Formula, Symmetry, Method, Remark, Result, observed
MgZnS2, "P-4m2, #115", DFT-HSE06, -, electronic part of the relative permittivity (ε_el) 4.40; refractive index 2.10; birefringence 0.024; sub-bandgap reflectance 0.125; electronic polarizability 10.7 Å³ per formula unit, -
phenacite-type zinc germanate, -, DFT-HSE06, -, electronic part of the relative permittivity (ε_el) 3.07; refractive index 1.75; birefringence 0.033; sub-bandgap reflectance 0.075; electronic polarizability 9.05 Å³ per formula unit, "refractive index = 1.802 (at 589 nm, greatest principal value)"
Ba3SiO5 (tribarium silicate), "P-43m, #215", DFT-r2SCAN, -, electronic part of the relative permittivity (ε_el) 3.31; ionic dielectric constant 11.5; refractive index 1.82; birefringence 0.000; sub-bandgap reflectance 0.085; electronic polarizability 17.2 Å³ per formula unit, -
Zr5Ti7O24, "P2, #3", DFT-r2SCAN, -, electronic part of the relative permittivity (ε_el) 5.72; ionic dielectric constant 56.1; refractive index 2.39; birefringence 0.198; sub-bandgap reflectance 0.168; electronic polarizability 57.6 Å³ per formula unit, -
Ba3CaBi2O9, "P-3m1, #164", DFT-r2SCAN, has imaginary modes, electronic part of the relative permittivity (ε_el) 4.99; refractive index 2.23; birefringence 0.015; sub-bandgap reflectance 0.146; electronic polarizability 32.4 Å³ per formula unit; highest polar longitudinal optical phonon frequency 698 1/cm, -
Cs3ZnH5, I4/mcm, DFT-HSE06, -, electronic part of the relative permittivity (ε_el) 3.04; refractive index 1.74; birefringence 0.025; sub-bandgap reflectance 0.074; electronic polarizability 20.1 Å³ per formula unit, -
CaAsP, "C2, #5", DFT-r2SCAN, -, electronic part of the relative permittivity (ε_el) 11.9; ionic dielectric constant 5.41; refractive index 3.45; birefringence 0.685; sub-bandgap reflectance 0.303; electronic polarizability 12.9 Å³ per formula unit, -
Bi2Ge2Se5, P-3m1, r²SCAN and r²SCAN+rVV10, has imaginary modes, electronic part of the relative permittivity (ε_el) 21.9; refractive index 4.68; birefringence 0.996; sub-bandgap reflectance 0.420; electronic polarizability 48.6 Å³ per formula unit; highest polar longitudinal optical phonon frequency 188 1/cm, -
CrPSe2S2, "C2/m, #12", r²SCAN+rVV10 and HSE06, -, electronic part of the relative permittivity (ε_el) 6.83; ionic dielectric constant 1.68; refractive index 2.61; birefringence 0.709; sub-bandgap reflectance 0.199; electronic polarizability 20.7 Å³ per formula unit, -
jarandolite (CaB3O4(OH)3), -, DFT-r2SCAN, -, electronic part of the relative permittivity (ε_el) 2.62; ionic dielectric constant 3.45; refractive index 1.62; birefringence 0.052; sub-bandgap reflectance 0.056; electronic polarizability 10.1 Å³ per formula unit, -
CaTi2WO8, "C2/m, #12", DFT-r2SCAN, -, electronic part of the relative permittivity (ε_el) 5.48; refractive index 2.34; birefringence 0.226; sub-bandgap reflectance 0.161; electronic polarizability 20.7 Å³ per formula unit; highest polar longitudinal optical phonon frequency 854 1/cm, -
SnP2Se6, "R3, #146", r²SCAN and r²SCAN+rVV10, -, electronic part of the relative permittivity (ε_el) 8.24; ionic dielectric constant 3.81; refractive index 2.87; birefringence 0.563; sub-bandgap reflectance 0.234; electronic polarizability 39.6 Å³ per formula unit, -
Rb2Pd3S4, "Fmmm, #69", DFT-r2SCAN, -, electronic part of the relative permittivity (ε_el) 5.94; ionic dielectric constant 3.69; refractive index 2.44; birefringence 0.519; sub-bandgap reflectance 0.175; electronic polarizability 33.4 Å³ per formula unit, -
MgIn2N2, "R-3m, #166", DFT-HSE06, -, electronic part of the relative permittivity (ε_el) 8.29; refractive index 2.88; birefringence 0.215; sub-bandgap reflectance 0.235; electronic polarizability 12.3 Å³ per formula unit, -
FeAlW2O8, P-1, r²SCAN+U and HSE06, -, electronic part of the relative permittivity (ε_el) 7.99; ionic dielectric constant 14.8; refractive index 2.83; birefringence 0.715; sub-bandgap reflectance 0.228; electronic polarizability 20.9 Å³ per formula unit, -
T-YTaO4, I41/a, DFT-r2SCAN, -, electronic part of the relative permittivity (ε_el) 4.23; ionic dielectric constant 14.8; refractive index 2.06; birefringence 0.048; sub-bandgap reflectance 0.119; electronic polarizability 9.16 Å³ per formula unit, -
NaGaGe2O6, "C2/c, #15", DFT-HSE06, -, electronic part of the relative permittivity (ε_el) 3.16; refractive index 1.78; birefringence 0.018; sub-bandgap reflectance 0.078; electronic polarizability 11.4 Å³ per formula unit, -
CaIn2O4 (calcium indate), "Cmcm, #63", DFT-HSE06, -, electronic part of the relative permittivity (ε_el) 4.02; refractive index 2.01; birefringence 0.053; sub-bandgap reflectance 0.112; electronic polarizability 10.6 Å³ per formula unit, -
HgCdTe2, "Cm, #8", r²SCAN and r²SCAN+rVV10, -, electronic part of the relative permittivity (ε_el) 10.7; ionic dielectric constant 5.51; refractive index 3.27; birefringence 0.047; sub-bandgap reflectance 0.283; electronic polarizability 25.3 Å³ per formula unit, -
Li2SnF6, P42/mnm, DFT-r2SCAN, -, electronic part of the relative permittivity (ε_el) 2.11; ionic dielectric constant 4.23; refractive index 1.45; birefringence 0.019; sub-bandgap reflectance 0.034; electronic polarizability 6.50 Å³ per formula unit, -
NaInS2, "R-3m, #166", DFT-HSE06, -, electronic part of the relative permittivity (ε_el) 5.26; refractive index 2.29; birefringence 0.313; sub-bandgap reflectance 0.154; electronic polarizability 11.8 Å³ per formula unit, -
V3O5F, "Pmn2_1, #31", r²SCAN+U and HSE06, -, electronic part of the relative permittivity (ε_el) 6.71; ionic dielectric constant 16.3; refractive index 2.59; birefringence 0.159; sub-bandgap reflectance 0.196; electronic polarizability 14.4 Å³ per formula unit, -
x-dicalcium silicate, -, DFT-HSE06, -, electronic part of the relative permittivity (ε_el) 2.66; refractive index 1.63; birefringence 0.014; sub-bandgap reflectance 0.058; electronic polarizability 8.46 Å³ per formula unit, "Ca2SiO4 (β (larnite), P21/c): refractive index = 1.715 (at 589 nm); Ca2SiO4 (β, P21/c): size of the birefringence = 0.016"
Zn2Fe3RhO8, "R-3m, #166", DFT-HSE06, -, electronic part of the relative permittivity (ε_el) 5.01; refractive index 2.24; birefringence 0.105; sub-bandgap reflectance 0.146; electronic polarizability 20.7 Å³ per formula unit, -
NaMg3Al6Si6O18(BO3)3(OH)4, "R3m, #160", DFT-r2SCAN, -, electronic part of the relative permittivity (ε_el) 2.63; ionic dielectric constant 3.86; refractive index 1.62; birefringence 0.021; sub-bandgap reflectance 0.056; electronic polarizability 44.4 Å³ per formula unit, "refractive index = 1.65 (dravite, at 589 nm, single value), size of the birefringence = 0.018 (dravite, single crystal, at 589 nm, brown natural gem tourmaline)"
Tb2Se3 (terbium(III) selenide), "Pnma, #62", DFT-r2SCAN, -, electronic part of the relative permittivity (ε_el) 8.55; ionic dielectric constant 9.68; refractive index 2.92; birefringence 0.102; sub-bandgap reflectance 0.240; electronic polarizability 21.1 Å³ per formula unit, -
CdAlCl4, "P-1, #2", r²SCAN and r²SCAN+rVV10, -, electronic part of the relative permittivity (ε_el) 3.03; ionic dielectric constant 2.50; refractive index 1.74; birefringence 0.048; sub-bandgap reflectance 0.073; electronic polarizability 15.4 Å³ per formula unit, -
CsKNi(CN)4, "C2/c, #15", DFT-HSE06, -, electronic part of the relative permittivity (ε_el) 2.47; refractive index 1.57; birefringence 0.176; sub-bandgap reflectance 0.049; electronic polarizability 16.8 Å³ per formula unit, -
Ca4LaO(BO3)3, Cm, DFT-HSE06, -, electronic part of the relative permittivity (ε_el) 2.91; refractive index 1.71; birefringence 0.033; sub-bandgap reflectance 0.068; electronic polarizability 21.6 Å³ per formula unit, -
HfTa(PO4)3, "R3c, #161", DFT-HSE06, -, electronic part of the relative permittivity (ε_el) 2.79; refractive index 1.67; birefringence 0.025; sub-bandgap reflectance 0.063; electronic polarizability 22.3 Å³ per formula unit, -
BaTiN2, "P4/nmm, #129", DFT-HSE06, -, electronic part of the relative permittivity (ε_el) 6.72; refractive index 2.59; birefringence 0.144; sub-bandgap reflectance 0.196; electronic polarizability 10.0 Å³ per formula unit, -
Ba2VSe4, "P2_1/m, #11", DFT-HSE06, -, electronic part of the relative permittivity (ε_el) 6.05; refractive index 2.46; birefringence 0.282; sub-bandgap reflectance 0.178; electronic polarizability 31.5 Å³ per formula unit, -